Ni at the Σ13 (320)[001] symmetric tilt grain boundary in fcc Cu, 1.45 solute atoms per nm² by RPBE (remark: the same calculation in r2SCAN missed its lab check; the solute's site lies off the boundary plane) => minimum segregation energy over all sites, relative to the most stable bulk Cu site (negative if bound) 0.00 eV
Pd diffusion along the Cu(111)/β-Si3N4(0001) coincidence interface, matched at 9:1 surface cells, rotated by 0°, Si3N4 strained by -0.3% and -0.3% by GGA-PBEsol (remark: the same calculation in r2SCAN missed its lab check; an idealized interface) => segregation energy relative to the most stable site in bulk Cu (negative = favourable) -0.12 eV